Computed values

crystal & space group & functional & frequency of the lowest Γ-point optical mode (negative values denote imaginary frequencies) [cm^-1] \\
\hline
TiPdSi & P63mc & HSEsol & 121.5 \\
LiMgCoPb & F-43m & MACE-MPA-0 (machine-learned potential) & 112.8 \\